MoRu [Pmmn]
functional: DFT (r2SCAN)
formation energy per atom: 0.13 eV/atom

Au2CdSe3SiTe [Cm]
functional: PET-OMat-S (machine-learned potential)
formation energy per atom: -0.21 eV/atom

AgLaLu4S8 [R3m]
functional: PET-OMat-S (machine-learned potential)
formation energy per atom: -1.82 eV/atom

NbW [Pm-3m]
functional: DFT (PBEsol)
formation energy per atom: -0.04 eV/atom

Au4La [I4/mmm]
functional: hybrid DFT (HSE06)
formation energy per atom: -0.58 eV/atom

Ba2HfSe4 [I4/mmm]
functional: DFT (PBEsol)
formation energy per atom: -1.76 eV/atom

Ag2CuMg4 [R-3m]
functional: r2SCAN+SOC
formation energy per atom: -0.09 eV/atom

AlGa2InSb4 [R3m]
functional: MS2
remark: doubtful: it includes the strain energy of another functional's geometry
formation energy per atom: -0.12 eV/atom

Pt5Ru [C2/m]
functional: DFT-LDA
formation energy per atom: 0.00 eV/atom

BaBi4Cs4Sr3 [I-42m]
functional: hybrid DFT (HSE06)
formation energy per atom: -0.82 eV/atom

PtS6SnTi [P3m1]
functional: r2SCAN+D3(BJ)
formation energy per atom: -0.88 eV/atom

Cs3Na3P2 [R-3m]
functional: DFT (PBEsol)
formation energy per atom: -0.24 eV/atom